* Ir2AgZn9 [P4/mmm]: r2SCAN 400–700 nm absorption cross section per volume of a sphere in water in the small-particle limit 21 μm²/μm³, 700–1350 nm absorption cross section per volume of a sphere in water in the small-particle limit 2.9 μm²/μm³
* LiSr2Pt2Al [Ibam, orthorhombic]: r2SCAN color coordinate L* 81, CIE 1976 a* coordinate -4, b* (CIELAB color) 20, metric chroma C*ab 20
* C16H28Cl2N4NiO8 [P-1]: r2SCAN+rVV10 size of the Cl NMR quadrupolar coupling CQ 0.311 MHz, highest Cl NQR frequency 0.163 MHz
* Ba2AgZn4Ga3 [P-4m2]: r2SCAN 400–700 nm absorption cross section per volume of a sphere in water in the small-particle limit 18 μm²/μm³, 700–1350 nm absorption cross section per volume of a sphere in water in the small-particle limit 5.6 μm²/μm³
* arsenopyrite-type FeSbS: r2SCAN electron occupation of the 3p subshell per sulfur atom 4.4, sulfur 3p band centre (filled states only, valence band top at zero) -4.69 eV
* Sr2PdPt4As3 [P-4m2, tetragonal]: r2SCAN wavelength of the reflectance dip 670 nm, reflectivity at the bottom of the spectral dip 44 %
* LaIn2Ga [P4/mmm]: r2SCAN resistivity × MFP, worst axis 15.8 ×10⁻¹⁶ Ω m²
* MgCrP2O7 [P21/c, monoclinic]: r2SCAN+U average volume of magnesium atoms by Bader partitioning 5.1 Å³, average volume of chromium atoms by Bader partitioning 11.1 Å³, average volume of phosphorus atoms by Bader partitioning 2.7 Å³, average volume of oxygen atoms by Bader partitioning 15.0 Å³
* Ca3Ir [Pnma, orthorhombic]: r2SCAN stiffness matrix element C11 75.4 GPa, stiffness matrix element C12 32.2 GPa, stiffness matrix element C13 31.4 GPa, stiffness matrix element C22 60.8 GPa, stiffness matrix element C23 19.5 GPa, stiffness matrix element C33 44.2 GPa
* Ba3Al2As4 [C2/c, monoclinic]: r2SCAN+rVV10 average volume of barium atoms by Bader partitioning 28.9 Å³, average volume of aluminum atoms by Bader partitioning 8.1 Å³, average volume of arsenic atoms by Bader partitioning 41.2 Å³
* Na2MgHfTe4 [P2/m, monoclinic]: r2SCAN+rVV10 hole eff. mass (b direction) 0.22 mₑ, hole effective mass mh* at 4° from [100] 0.79 mₑ, valence-band hole effective mass at an angle of 4° to the reciprocal axis c* 3.5 mₑ
* Ti2FeCu [P4/mmm, tetragonal]: r2SCAN d ln M/d ln V 2.16, bulk modulus (K) 138 GPa
* FrNbTe3 [P63mc, hexagonal]: r2SCAN+rVV10 Vzz(Te) 20.6 ×10²¹ V/m², quadrupole asymmetry parameter for tellurium 0.59
* HfTiAg2Ge4 [P4mm, tetragonal]: r2SCAN bare Drude plasma energy 4.01 eV, smallest eigenvalue of the unscreened plasma frequency tensor 3.42 eV, ħω of the lowest plasmon 16.59 eV, plasmonic figure of merit −ε′/ε″ at 633 nm 0.11, solar absorptivity of the opaque material 39 %, T_lum (film thickness 10 nm) 19 %
* Ba2Mg2Bi2Sb [C2/m]: r2SCAN+rVV10 Vzz(Sb) 13.8 ×10²¹ V/m², quadrupole asymmetry parameter for antimony 0.07, size of the Sb NMR quadrupolar coupling CQ 181 MHz, highest Sb NQR frequency 54.2 MHz
* HfZr2Ni2Pt2As4 [Pm]: HSE06 calculated energy band gap 0.0 eV
* V6P2N [C2/m, monoclinic]: r2SCAN Drude plasma energy ħΩ_p 3.33 eV, rms band velocity at the Fermi level 2.97 ×10⁵ m/s, electrical resistivity times electron MFP 13.9 ×10⁻¹⁶ Ω m², lowest free-carrier plasma energy 3.01 eV, ħω_p (max) 3.49 eV, product of resistivity and electron mean free path along the most favourable axis 12.2 ×10⁻¹⁶ Ω m²
* Mg2ZrFe9 [R-3m, rhombohedral]: r2SCAN formation energy 0.1 eV per atom
* Sc3AgZn2 [P4/mmm, tetragonal]: r2SCAN Fermi-level DOS projected onto Sc 3d orbitals (per eV per Sc atom) 1.06, Fermi-level DOS projected onto Ag 4d orbitals (per eV per Ag atom) 0.054, Fermi-level DOS projected onto Zn 3d orbitals (per eV per Zn atom) 0.019
* Ti5In2Sn [I4/mmm, tetragonal]: r2SCAN stiffness matrix element C11 155 GPa, stiffness matrix element C12 96.8 GPa, stiffness matrix element C13 71.4 GPa, stiffness matrix element C33 162 GPa, stiffness matrix element C44 86.0 GPa, stiffness matrix element C66 94.0 GPa
* Sr2Pt4GeSi3 [P-4m2]: r2SCAN density of states at the Fermi energy including spin-orbit interaction 0.42 per eV per atom
* SrLaIr2Ge4 [Amm2, orthorhombic]: r2SCAN shear modulus 38.6 GPa, elastic modulus 103 GPa, lateral contraction ratio ν 0.33, ρ 8.88 g/cm^3, bulk modulus (K) 102 GPa, A^U 0.25
* Ag2CuCl2F [Cmc21, orthorhombic]: r2SCAN+rVV10 cell volume per atom 18 A^3/atom
* Cs3AgMg2Cl8 [P-3m1, trigonal]: r2SCAN+rVV10 cell volume per atom 31 A^3/atom
* Na2Ta3S8 [C2/m, monoclinic]: r2SCAN density of states at the Fermi energy including spin-orbit interaction 0.19 per eV per atom, cohesion energy calculated with SO coupling 4.90 eV per atom
* Rb3TlCe2Se6 [C2/m, monoclinic]: HSE06 calculated energy band gap 1.2 eV
* Cs6NiSi2S8 [P-1, triclinic]: r2SCAN+rVV10 formation energy -1.3 eV per atom
* Pd3Cu4Au2 [C2/m, monoclinic]: r2SCAN 400–700 nm absorption cross section per volume of a sphere in water in the small-particle limit 21 μm²/μm³, 700–1350 nm absorption cross section per volume of a sphere in water in the small-particle limit 4.7 μm²/μm³
* Ba2ZnB2S6 [C2/m, monoclinic]: r2SCAN E(VB) − E(VB−1) 0.00 eV
* Ta2VCo9 [P4/mmm, tetragonal]: r2SCAN Vzz(Ta) -0.34 ×10²¹ V/m², quadrupole asymmetry parameter for tantalum 0.00, size of the Ta NMR quadrupolar coupling CQ 26.0 MHz, highest Ta NQR frequency 5.56 MHz, Vzz(V) 0.38 ×10²¹ V/m², quadrupole asymmetry parameter for vanadium 0.00
* BaPdAu11 [C2/m, monoclinic]: r2SCAN formation energy -0.2 eV per atom
* Cd2SiF8 [C2/m, monoclinic]: HSE06 calculated energy band gap 6.1 eV